{"formula": "B20 MnSi", "sg": "P213, cubic", "case": "neutral Mn vacancy (V_Mn), 32-atom host supercell", "xc": "r2SCAN", "avg. 1NN radial relaxation around the defect (+ outward, − inward) [Å]": -0.049, "greatest distance moved by any host atom [Å]": 0.196}
{"formula": "TiNb3Al2C2", "sg": "P3m1, trigonal", "case": "neutral Ti vacancy (V_Ti), 32-atom host supercell", "xc": "PBE", "avg. 1NN radial relaxation around the defect (+ outward, − inward) [Å]": 0.075, "greatest distance moved by any host atom [Å]": 0.076}
{"formula": "Be2Si2As3P", "sg": "Pm, monoclinic", "case": "neutral Be-on-As antisite (Be_As) (site 1 of 3), 32-atom host supercell", "xc": "PBEsol", "avg. 1NN radial relaxation around the defect (+ outward, − inward) [Å]": 0.016, "greatest distance moved by any host atom [Å]": 0.151}
{"formula": "TaC", "sg": "P63mc, hexagonal", "case": "neutral C vacancy (V_C) (site 1 of 2), 32-atom host supercell", "xc": "PBEsol", "avg. 1NN radial relaxation around the defect (+ outward, − inward) [Å]": -0.161, "greatest distance moved by any host atom [Å]": 0.234}
{"formula": "ZrTiN2", "sg": "P4/mmm, tetragonal", "case": "neutral Zr vacancy (V_Zr), 32-atom host supercell", "xc": "PBE", "avg. 1NN radial relaxation around the defect (+ outward, − inward) [Å]": 0.011, "greatest distance moved by any host atom [Å]": 0.118}
{"formula": "NbMoN2", "sg": "P3m1, trigonal", "case": "neutral N vacancy (V_N) (site 1 of 4), 32-atom host supercell", "xc": "PBE", "avg. 1NN radial relaxation around the defect (+ outward, − inward) [Å]": 0.001, "greatest distance moved by any host atom [Å]": 0.068}
{"formula": "In3GaAlAs5", "sg": "Cm, monoclinic", "case": "neutral In-on-As antisite (In_As) (next to 3 Al and 1 In), 30-atom host supercell", "xc": "r2SCAN", "avg. 1NN radial relaxation around the defect (+ outward, − inward) [Å]": 0.133, "greatest distance moved by any host atom [Å]": 0.176}
{"formula": "Ba3TaTi2O9", "sg": "P4/mmm, tetragonal", "case": "neutral Ba vacancy (V_Ba) (site 1 of 2), 30-atom host supercell", "xc": "PBE", "avg. 1NN radial relaxation around the defect (+ outward, − inward) [Å]": 0.037, "greatest distance moved by any host atom [Å]": 0.191}
{"formula": "NbWMoSi6", "sg": "I4mm, tetragonal", "case": "neutral Si vacancy (V_Si) (next to 4 Mo, 5 Si and 1 W), 36-atom host supercell", "xc": "PBE", "avg. 1NN radial relaxation around the defect (+ outward, − inward) [Å]": -0.020, "greatest distance moved by any host atom [Å]": 0.140}
{"formula": "ZnCdC2O6", "sg": "R-3, rhombohedral", "case": "neutral C vacancy (V_C), 40-atom host supercell", "xc": "r2SCAN", "avg. 1NN radial relaxation around the defect (+ outward, − inward) [Å]": -0.037, "greatest distance moved by any host atom [Å]": 0.144}
{"formula": "MgCd5S3Se3", "sg": "P3m1, trigonal", "case": "neutral Cd vacancy (V_Cd) (site 5 of 5), 36-atom host supercell", "xc": "PBE", "avg. 1NN radial relaxation around the defect (+ outward, − inward) [Å]": -0.025, "greatest distance moved by any host atom [Å]": 0.264}
{"formula": "NaMnP", "sg": "P4/nmm, tetragonal", "case": "neutral Mn-on-Na antisite (Mn_Na), 24-atom host supercell", "xc": "PBEsol", "avg. 1NN radial relaxation around the defect (+ outward, − inward) [Å]": -0.063, "greatest distance moved by any host atom [Å]": 0.219}